When antipolar orthorhombic (Pbca) HfO2 with Ca on 6.25% of the cation sites and Nb on 12.5% of the cation sites (stress-free, one quasi-random Hf26Nb4Ca2O64 cell) is calculated with DFT-PBEsol (remark: not checked against measurements), the shortest edge of the pseudocubic cell is 4.989 Å, the middle edge of the pseudocubic cell is 5.052 Å and the longest edge of the pseudocubic cell is 5.220 Å.

When an O atom (neighbours Ga at 1.90 Å (which has 4 O), Zn at 2.02 Å (4 O), In at 2.13 Å (5 O), In at 2.32 Å (5 O); 1.67 Å from the defect) at an O vacancy (charge +2; the missing O was bonded to 2 In, 1 Ga and 1 Zn; nearest metals Ga at 1.6 Å, Zn at 2.1 Å, In at 2.6 Å, In at 2.8 Å and Zn at 3.4 Å) in a-In–Ga–Zn–O with cation ratio In:Ga:Zn = 2:1:2 (1 eV broadening, energy scale calibrated to ZnO's measured peak) is calculated with r2SCAN with half a core hole (remark: not checked against measurements; a learned potential made the glass), the peak cross-section of the O K-edge absorption (1st of 4 peaks) is 1.14 Mb, the peak cross-section of the O K-edge absorption (2nd of 4 peaks) is 0.86 Mb, the peak cross-section of the O K-edge absorption (3rd of 4 peaks) is 0.57 Mb and the peak cross-section of the O K-edge absorption (4th of 4 peaks) is 0.53 Mb.

We ran r2SCAN+rVV10//rev-vdW-DF2 on the reaction Ir(C2H4)2Cp(g) + 9/4 H2O(g) → Ir(s) + 7/8 CpH(g) + 7/4 C2H4(g) + 9/8 CO2(g) + 21/8 H2(g) (remark: this method missed its lab check, putting depositions too far uphill) and found that its electronic reaction energy is 1.17 eV, its reaction free energy with each gas at 1 bar (200 °C) is -1.37 eV, its reaction free energy with each gas at 1 bar (300 °C) is -1.79 eV and its reaction free energy with each gas at 1 bar (400 °C) is -2.20 eV.

We ran rev-vdW-DF2 on an adlayer of atomic Al on Al/Cu-terminated θ-CuAl2(101) (1.41 nm² cell) and found that its work function (12.8 per nm²) is 4.34 eV, its mean Bader charge per adsorbate (12.8 per nm²) is 0.18 e, its work function (14.9 per nm²) is 4.21 eV and its mean Bader charge per adsorbate (14.9 per nm²) is 0.15 e.

We ran LAK on r2SCAN geometries on rutile GeO2:Cl (P42/mnm) with Cl_O on 1.04% of O sites, 7.5×10²⁰ cm⁻³ (periodic array of neutral dopants, at the undoped r2SCAN lattice, no spin-orbit coupling) (remark: the same calculation in HSE06 missed its lab check) and found that its optical effective mass along c (undoped host with as many electrons in rigid bands) is 0.360 m_e and its optical effective mass perpendicular to c (undoped host with as many electrons in rigid bands) is 0.449 m_e.

When the reaction MoO(PhEt)* → Mo(PhEt)* + O* on Mo(321) precovered with 13.2 O per nm² (1.67 nm² cell, PhEt: ethylbenzene) is calculated with optB88-vdW//rev-vdW-DF2 (remark: the same calculation in rev-vdW-DF2 missed its lab check on clean surfaces' barriers; the layer has a lower arrangement that the search missed; the barrier may be too high, as the path starts above the reactants' lowest state), the activation barrier from the adsorbed reactant is 1.85 eV.

When Rh(CH2CHCH2)3 on NH/Rh(211) at a precoverage of 7.9 NH/nm² (1.78 nm² cell) is calculated with RPBE//rev-vdW-DF2 (remark: the same calculation in rev-vdW-DF2 missed its lab check on clean surfaces; an adsorbed state may be short-lived; it may split as it lands), the change in adsorption energy from the clean surface (positive if weaker) is 2.71 eV.

When the gas-phase ion-pair formation e⁻ + BMe2(CH2Ph) → BMe(CH2Ph)⁺ (rearranged) + CH3⁻ + e⁻ is calculated with B2GP-PLYP-D3(BJ)//ωB97X-D3(BJ) (remark: not checked against measurements), the thermochemical threshold energy at 0 K is 10.02 eV.

We ran DD-PBE0 on HSE06 geometries on a hafnium substitutional on magnesium in MgO (magnesium oxide) (charge +1, spin 1/2, about D4h symmetry, nucleus: Hf with 6 O at 2.08 to 2.17 Å, part of the defect and with the most spin) and found that its net spin on the atom (in its Voronoi cell) is 0.651 electrons.

We ran B3LYP-D4/C-PCM on the second transition state in the aqueous cleavage of the Si-Ge bond of Si(GeH3)(OH)2-GeH3 (a cluster model of SiGe) by water (2 further explicit waters, in pure water, associative path; at this point: Si-Ge breaks) and found that its Si-Ge distance (bond to the leaving group) is 3.338 Å and its magnitude of the imaginary frequency is 117 cm-1.

When a carbon substitutional on oxygen in ordered Hf0.5Zr0.5O2 (Pc, monoclinic) (on the O site with 2 Hf + 2 Zr neighbours at a mean 2.19 Å, net spin 1 μB at charge -1 and 0 μB at charge -2) is calculated with DFT (r2SCAN) (remark: one charge is never the lowest (negative U); such energies were too low in their lab check), the vertical emission energy if radiative (electron capture at charge -1) is 1.28 eV and the vertical photoionization energy (electron release from charge -2) is 3.19 eV.

We ran rev-vdW-DF2 on SiF* + H* → HF* + Si* on Si-terminated HfSi(210) (axes b < c < a) (remark: not checked against measurements) and found that its reaction energy (each species adsorbed separately) is 0.75 eV.

We ran r2SCAN+rVV10 on the reaction Sb(CH3)3(g) → Sb(CH3)2* + CH3* (dissociative adsorption; Sb(CH3)2 goes to the As atom and CH3 to the Ga atom) at a threefold atom at the trench's edge and the dimer atom that it bears (bare Ga and bare As) on clean GaAs(001)-β2(2×4) (2.55 nm² cell) and found that its Sb-As distance at the transition state (a bond that the reaction forms) is 3.05 Å, its C-Ga distance at the transition state (a bond that the reaction forms) is 2.09 Å, its Sb-C distance at the transition state (a bond that the reaction breaks) is 2.85 Å and its lower bound on the transition state's imaginary frequency is 97 cm-1.

We ran DD-PBE0 on Cl on O's site in amorphous In-Ga-Zn oxide (In:Ga:Zn = 1:3:6) (remark: a learned potential made the glass; not checked against measurements; a lower hop is often missed; one hop doesn't show how mobile it is; the sites that gave a value needn't be typical) and found that its standard deviation over sites of the lowest single-hop barrier (charge +1, Cl moves to another place) is 0.92 eV.

We ran r2SCAN-D4//ωB97X-D3(BJ) on the reactant-side complex (gas-phase oxidative addition, RhCl(CO)2 + Cl2 → RhCl3(CO)2) (singlet) (remark: not checked against measurements) and found that its enthalpy at 298 K relative to the separated reactants is -73.8 kJ/mol.

We ran optB88-vdW//rev-vdW-DF2 on Ta(CH3O)4(NH2)* on the N-terminated ε-TaN(10-11) surface (remark: the same calculation in rev-vdW-DF2 missed its lab check; a bond is so stretched that an adsorbate may be little more than its pieces; some starts fell apart, so it may be short-lived) and found that its formation energy (against Ta(s), CH4(g), H2O(g), NH3(g) and H2(g)) is -4.02 eV.

When a rhenium substitutional on bismuth in alpha-bismuth telluride is calculated with r2SCAN+rVV10, the Bader charge of the Re atom (defect charge +1) is 0.60 e and the Bader charge of the Re atom (defect charge 0) is 0.48 e.

We ran r2SCAN ΔSCF on r2SCAN+rVV10 geometries on an As atom (bonded to 3 H, and to Hf of the surface) of intact adsorbed AsH3 on F-terminated monoclinic HfO2(001) (7.6 bridging F/nm²) (coverage 0.95 per nm²) (remark: not checked against measurements; one of several forms of this termination; the surface is metastable, as it has a lower form) and found that its core-level As 3d5/2 binding-energy shift (relative to As bonded to 3 H in gaseous AsH3) is -0.02 eV, its initial-state part of the As 3d5/2 shift (relative to As bonded to 3 H in gaseous AsH3) is 1.44 eV and its final-state (screening) part of the As 3d5/2 shift (relative to As bonded to 3 H in gaseous AsH3) is -1.46 eV.

We ran DD-PBE0 on HSE06 geometries on a cobalt substitutional on indium in bixbyite indium(III) oxide (Ia-3, cubic) (charge -1, spin 3/2, on the In site with 6 O at a mean 2.19 Å, about C2 symmetry, nucleus: In with 6 O at 2.16 to 2.21 Å, 3.78 Å from the atom with the most spin, mean of 2 alike) (remark: rough, as it's sensitive to the k-mesh; the isotropic part lacks core polarization) and found that its isotropic ¹¹⁵In hyperfine coupling a is 8.43 MHz and its axial ¹¹⁵In hyperfine coupling b (A∥ = a + 2b) is 0.56 MHz.

We ran PBEsol on r2SCAN geometries on molybdenum diffusion by exchange with a vacancy in OsAl (Pm-3m, cubic) (on Al's site, paired with a vacancy of Al) (remark: not checked against measurements; activation energies built on it missed their lab check) and found that its migration barrier (in all three dimensions) is 5.01 eV and its top of the highest hop in which the guest moves (above the lowest guest-vacancy pair) is 5.01 eV.

We ran PBEsol on rescaled r2SCAN geometries on a freestanding nanowire (growth direction [100], diameter 0.97 nm) of PdSi (palladium monosilicide) (Pnma, orthorhombic) (28 atoms per repeat, as Pd14Si14) (remark: partly reconstructed from the ideal cut) and found that its density of states at the Fermi level is 0.191 states/(eV atom).

We ran DD-PBE0 on HSE06 geometries on substitutional tellurium adjacent to substitutional boron in Si (silicon) (charge 0, spin 1/2, about Cs symmetry, nucleus: Si with 4 Si at 2.35 to 2.36 Å, 5.78 Å from the atom with the most spin, mean of 4 alike) (remark: the cell is far too small for this state; sensitive to the k-mesh) and found that its net spin on the atom (in its Voronoi cell) is 0.005 electrons.

We ran DFT (r2SCAN) on an O atom (bonded to 3 In and 1 Ga; 2.90 Å from the defect) at an O vacancy with one H 3.4 Å away (charge -1; as H on metal; the missing O was bonded to 3 In and 1 Zn; the metals nearest to the vacant site are Ga at 1.6 Å, In at 1.7 Å, In at 2.4 Å, Zn at 3.0 Å and In at 3.6 Å) in a-In–Ga–Zn–O with cation ratio In:Ga:Zn = 2:1:1 (remark: such values missed their lab check; a learned potential made the glass; metals trap two of the electrons, and in HSE06 such forms are almost never as stable as charge +1) and found that its quadrupole coupling C_Q of ¹⁷O is 2.54 MHz and its field-gradient asymmetry η is 0.49.

When polar Pca2₁ ZrO2 with cation-site fractions of 3.12% Mg and 3.12% Mo (stress-free, one quasi-random Zr30MgMoO64 cell, uniform polarization reversal through the tetragonal structure) is calculated with r2SCAN+rVV10 (remark: this method missed its lab check; real films switch at far lower fields), the intrinsic coercive field from the path's steepest slope (forward) is 7.8 MV/cm and the intrinsic coercive field from the path's steepest slope (backward) is 7.6 MV/cm.